Calculated properties

AuAg4Zn4 (space group I4/mmm), (110) surface, 18.6 Å film by AM05 → density of states within about 0.2 eV of the Fermi level 0.288 states/eV per atom
Ca2LaRh (space group Cmcm) by DFT (r2SCAN) → density of states within about 0.2 eV of the Fermi level 0.623 states/eV per atom
Zr4CrZn3(110) (space group P4/mmm), thickness t = 9.3 Å by hybrid DFT (HSE06) → density of states within about 0.2 eV of the Fermi level 0.426 states/eV per atom, spin polarisation near the Fermi level -24.08 %, largest spin moment on one atom 3.490 μB
MgPt5Zn4(101) (space group P4/mmm), thickness t = 8.5 Å by r2SCAN+SOC → density of states within about 0.2 eV of the Fermi level 0.291 states/eV per atom
LaRuIrB2 (space group I-4m2), (100) surface, 5.9 Å film by DFT (r2SCAN) (remark: doubtful) → density of states within about 0.2 eV of the Fermi level 0.558 states/eV per atom
LiCaSn (space group P-6m2) by mBEEF → density of states within about 0.2 eV of the Fermi level 0.382 states/eV per atom
Ti6Ir5(010) (space group Cmmm), thickness t = 12.7 Å by DFT (r2SCAN) → density of states within about 0.2 eV of the Fermi level 0.698 states/eV per atom
Co5GeSi4(110) (space group P4/m), thickness t = 18.1 Å by BEEF-vdW → density of states within about 0.2 eV of the Fermi level 0.488 states/eV per atom
Mo4Rh5Zn (space group P4/mmm), (110) surface, 7.7 Å film by hybrid DFT (HSE06) → density of states within about 0.2 eV of the Fermi level 0.736 states/eV per atom
Co2Pd3Ni4 (space group C2/m), (110) surface, 10.2 Å film by HSE12 → density of states within about 0.2 eV of the Fermi level 0.196 states/eV per atom, spin polarisation near the Fermi level 7.29 %, largest spin moment on one atom 2.464 μB
Fe5Al6(001) (space group Immm), thickness t = 5.9 Å by DFT (PBEsol) → density of states within about 0.2 eV of the Fermi level 0.730 states/eV per atom, spin polarisation near the Fermi level -19.31 %, largest spin moment on one atom 2.113 μB
HfMoSn3Se10 (space group Cm), free-standing 2D crystal, 2 layers thick by rVV10 → density of states within about 0.2 eV of the Fermi level 0.326 states/eV per atom
La6In2Sb(10-10) (space group P-62m), thickness t = 7.5 Å by DFT (r2SCAN) → density of states within about 0.2 eV of the Fermi level 1.584 states/eV per atom
Zr2Ta2MoC5 (space group Imm2) by vdW-DF3-opt1 → density of states within about 0.2 eV of the Fermi level 0.339 states/eV per atom
SrPdAl3 (space group I4mm) by HSEsol → density of states within about 0.2 eV of the Fermi level 0.374 states/eV per atom
Ti2Ga (space group Cmcm) by hybrid DFT (HSE06) → density of states within about 0.2 eV of the Fermi level 0.515 states/eV per atom
Sb4Se3Te3 (space group Immm), (010) surface, 12.1 Å film by DFT (LDA) → density of states within about 0.2 eV of the Fermi level 0.544 states/eV per atom
Co6Ga5Ge(010) (space group Cmmm), thickness t = 6.0 Å by HSE03 → density of states within about 0.2 eV of the Fermi level 0.290 states/eV per atom, spin polarisation near the Fermi level -40.90 %, largest spin moment on one atom 1.734 μB
CaRuO3, (001) film, about 8 Å thick, with Se for the outermost O by DFT (r2SCAN) → density of states within about 0.2 eV of the Fermi level 0.275 states/eV per atom, spin polarisation near the Fermi level -67.74 %, largest spin moment on one atom 1.035 μB
Ag4SnSb(110) (space group P4/mmm), thickness t = 7.8 Å by r2SCAN+D3(BJ) → density of states within about 0.2 eV of the Fermi level 0.391 states/eV per atom
PtPdCu2 (space group Fm-3m) by r2SCAN+SOC → density of states within about 0.2 eV of the Fermi level 0.959 states/eV per atom, mean Fermi velocity 2.126 10⁵ m/s
HfRhPdSn(110) (space group F-43m), thickness t = 9.2 Å by v2-sregTM → density of states within about 0.2 eV of the Fermi level 0.658 states/eV per atom
VCoPtPd(100) (space group I-4m2), thickness t = 3.7 Å by PBEsol+SOC (remark: doubtful: the run may have ended in a false, metastable or unconverged electronic or spin state) → density of states within about 0.2 eV of the Fermi level 1.408 states/eV per atom, largest spin moment on one atom 0.002 μB
Ta2MoFe(110) (space group Fm-3m), thickness t = 8.8 Å by r2SCAN+rVV10 → density of states within about 0.2 eV of the Fermi level 0.791 states/eV per atom